First-principles data

cubic CdTe, nearest-neighbor H_i–V_Cd pair, lowest-energy configuration for each charge state
functional: DFT-HSE06
remark: not checked against measurements
shift of the defect formation energy on -1.5% hydrostatic volume change, q = -1, Fermi level pinned at the valence band maximum: -70 meV
shift of the defect formation energy on +1.5% hydrostatic volume change, q = -1, Fermi level pinned at the valence band maximum: 51 meV
strain-induced change in formation energy of the defect in charge state -1 with the Fermi level at the valence band maximum, most favourable orientation, (001) biaxial strain of -2%: -132 meV
strain-induced change in formation energy of the defect in charge state -1 with the Fermi level at the valence band maximum, most favourable orientation, (001) biaxial strain of +2%: -54 meV
formation enthalpy change of the defect in charge state -1 with uniaxial loading along [110] to -1% strain, preferred orientation, Fermi energy at the valence-band edge: -60 meV
formation enthalpy change of the defect in charge state -1 with uniaxial loading along [110] to +1% strain, preferred orientation, Fermi energy at the valence-band edge: -15 meV

a single Cu adatom on Pt(100)
functional: transition-state theory on r2SCAN+rVV10
remark: this method missed its lab check on barriers
single-path hopping rate in the most favorable direction at 25 °C: 0.038 s⁻¹
single-path hopping rate in the most favorable direction at 100 °C: 25 s⁻¹
single-path hopping rate in the most favorable direction at 250 °C: 40000 s⁻¹
single-path hopping rate in the most favorable direction at 400 °C: 2.4e+06 s⁻¹